DFT results

Compound; Space group; Method; Calculated band gap Eg [eV]
CaBeF4; I41/amd; DFT-r2SCAN; 8.95